When trigonal GaInN2 (No. 156) is calculated with GGA-PBEsol, the elastic tensor component C33 is 309.5 GPa, the elastic tensor component C44 is 59.83 GPa, the ν_VRH is 0.299, the empirical-model Hv is 10.76 GPa, the polycrystalline P-wave velocity is 6.142 km/s and the isotropic aggregate V_S is 3.290 km/s.
We ran HSE06@PBE on trigonal Ca2SSe (No. 156) (in the unit cell of Cd2SSe) and found that its computed band gap is 4.62 eV.